Calculated properties

When PbCu₇W₈O₃₂ (C2) is calculated with r²SCAN+U, the shear elastic modulus is 36 GPa and the Young's modulus of elasticity is 100 GPa.
We ran r²SCAN+rVV10 on Ba₂NbAs₃ (Pnma) and found that its shear elastic modulus is 22 GPa and its Young's modulus of elasticity is 57 GPa.
We ran r²SCAN on ScAlSF₄ (P4/mmm) and found that its shear elastic modulus is 67 GPa and its Young's modulus of elasticity is 169 GPa.
When HfOS (P2₁3) is calculated with r²SCAN, the shear elastic modulus is 65 GPa and the Young's modulus of elasticity is 170 GPa.
When MgTa2O6 (Pbcn) is calculated with r²SCAN, the shear elastic modulus is 84 GPa and the Young's modulus of elasticity is 213 GPa.
We ran r²SCAN on Zr₆RhGa₂ (P-62m) and found that its shear elastic modulus is 54 GPa and its Young's modulus of elasticity is 141 GPa.
When Zr₁₅WO₉N₁₆ (R3) is calculated with r²SCAN, the shear elastic modulus is 94 GPa and the Young's modulus of elasticity is 241 GPa.
When Ni5V2O8 (Immm) is calculated with r²SCAN+U, the shear elastic modulus is 91 GPa and the Young's modulus of elasticity is 235 GPa.
When K₃Y₃AgMg₄GaSe₃S₉ (P1) is calculated with r²SCAN, the shear elastic modulus is 23 GPa and the Young's modulus of elasticity is 60 GPa.
We ran r²SCAN on LiGaNb₂O₄ (P6₃/mmc) and found that its shear elastic modulus is 107 GPa and its Young's modulus of elasticity is 259 GPa.
When TaNb₃N₅ (Cm) is calculated with GGA-PBEsol, the shear elastic modulus is 178 GPa and the Young's modulus of elasticity is 445 GPa.
When MgCu₃ (R3m) is calculated with r²SCAN, the shear elastic modulus is 46 GPa and the Young's modulus of elasticity is 121 GPa.
When LiGdHg7Cd7Te8Se8 (P1) is calculated with r²SCAN+rVV10, the shear elastic modulus is 12 GPa and the Young's modulus of elasticity is 32 GPa.
When PdSbO₄ (P2₁2₁2) is calculated with r²SCAN, the shear elastic modulus is 69 GPa and the Young's modulus of elasticity is 185 GPa.
When PaO(BO₃) (Pmma) is calculated with r²SCAN+rVV10, the shear elastic modulus is 37 GPa and the Young's modulus of elasticity is 103 GPa.
When La₅CuSb₃ (P6₃/mcm) is calculated with GGA-PBEsol, the shear elastic modulus is 26 GPa and the Young's modulus of elasticity is 68 GPa.